First-principles data

crystal & symmetry & case & theory & remark & result \\
\hline
SiGeC$_2$ & Pmn2$_1$, #31 & - & PET-OMat-S (machine-learned potential) & - & VRH shear modulus G 133.7 GPa; VRH Young's modulus 319.1 GPa; energy of mixing ΔE$_{mix}$ (reference states: SiC and GeC, both in space group P42/mnm) 17.60 meV atom⁻¹; ν (Hill average) 0.194; Vickers hardness (empirical model) 20.19 GPa; polycrystalline longitudinal sound velocity 8.968 km/s \\
WIrRh & P2$_1$/m, #11 & (010) facet, 8.7 Å slab & r2SCAN & - & calculated band-gap energy 0.00 eV \\
SrMn2F6 & P-31m & (10-11) surface, 7.0 Å film & HISS & - & magnetic moment 1.11 Bohr magnetons per atom \\
TiRu4Ge3 & I4/mmm & - & PBEsol & without LO-TO splitting & highest phonon wavenumber at q = 0 (without LO–TO splitting) 313 cm^-1 \\
LaCu4In & F-43m & - & PET-OMat-S (machine-learned potential) & - & bulk modulus K 84 GPa \\
CoPtNi$_2$ & P4/mmm, #123 & neutral Pt-site vacancy (VPt), 32-atom supercell, elemental reference states & r2SCAN & - & E$_{form}$ 2.63 eV \\
Sr3MgAg8 & Cm & neutral Ag vacancy (site 2 of 4), 36-atom cell & PBEsol & - & density of states within about 0.4 eV of the Fermi energy 0.498 states/eV per atom \\
Cd3O2S & Cc & - & MACE-MPA-0+D3(BJ) (machine-learned potential) & - & heat of formation -0.97 eV/atom \\
SiAsS & P$\bar{1}$, #2 & sheet, 4 layers thick & LDA & doubtful: the cell may not be fully relaxed & VBM depth below vacuum 5.41 eV \\
Pt2Se3Te & P1 & - & HISS & - & density of states within about 0.4 eV of the Fermi energy 0.182 states/eV per atom \\
Y3Zn4Al7 & C2/m & Hg substituting for Zn (9-fold site), 1 in 12 & BEEF-vdW & doubtful: it includes the strain energy of another functional's geometry & ΔE$_{sub}$ 0.74 eV \\
Pb$_6$Se$_5$Te & P$\bar{3}$m1, #164 & - & PBEsol & - & VRH shear modulus G 29.51 GPa; VRH Young's modulus 74.41 GPa; single-crystal elastic constant C11 89.60 GPa; single-crystal elastic constant C12 25.57 GPa; single-crystal elastic constant C13 40.62 GPa \\